DFT results

Task: estimate the r²SCAN result for NaBiSiS4 (space group P4/nnc).
Answer: D_calc 3.37 g/cc, signed distance to the hull of all other phases (positive above) 80 meV atom⁻¹ and atomization energy per atom 3.59 eV per atom

Q: What does a learned potential, harmonic, on a structure that the potential relaxed and DFT didn't give for LaAg8In4 (space group I4/mcm) (element: La)?
A: The lowest zone-center optical phonon frequency (MLIP, imaginary shown as negative) is 41 cm⁻¹, the maximum phonon frequency at Γ from a machine-learned interatomic potential (no NAC) is 201 cm⁻¹, the MLIP-predicted frequency of the softest cell-doubling mode (negative for an unstable mode) is 30 cm⁻¹, the largest imaginary phonon frequency from a machine-learning potential (given as negative, 0 if none) is 0 cm⁻¹, the upper limit of the phonon spectrum predicted by an ML potential is 201 cm⁻¹ and the MLIP-predicted mean phonon wavenumber is 106 cm⁻¹.

Task: estimate the r²SCAN result for Pd3SnO8 (space group Pmn21).
Answer: aa component of the lattice thermal conductivity tensor at 300 K (BTE with r2SCAN force constants) 56.34 W/(m K), κL along b at 300 K (r2SCAN, phonon BTE) 21.74 W/(m K), lattice thermal conductivity along [001] at 300 K obtained by solving the BTE with r2SCAN force constants 29.42 W/(m K), Λ at κ_cum/κL = 0.5 (r2SCAN phonon BTE, 300 K) 72.8 nm, lattice contribution to the thermal conductivity at 300 K (directional average, single isotope per element, r2SCAN + BTE) 37.99 W/(m K) and proportion of heat-carrying phonon scattering due to four-phonon interactions in an r2SCAN BTE calculation at 300 K 4.1 %

Q: What does r²SCAN give for Ru2ZrSi (space group Fm-3m, No. 225)?
A: The net magnetization is 0.00 Bohr magnetons per atom.

Q: What does r²SCAN give for CoB (space group Pnma)?
A: The D_calc is 7.67 g/cc, the signed distance to the hull of all other phases (positive above) is -128 meV atom⁻¹, the atomization energy per atom is 5.75 eV per atom and the electronic DOS g(EF) is 0.11 per eV per atom.
Experiment gives it a density of 7.25 g/cm³ (291 K).

Q: What does r²SCAN, without spin-orbit coupling, over all directions give for Mg2CdS3 (space group Cmc21, No. 36)?
A: The electron effective mass m* is 0.28 m_e.

Task: estimate the r²SCAN result for BaHfGeO5 (space group C2/c, No. 15).
Answer: net magnetization 0.00 Bohr magnetons per atom

Task: estimate the r²SCAN+rVV10 result for NbV3O10 (space group I4/mmm, No. 139).
Answer: enthalpy of formation -2.56 eV per atom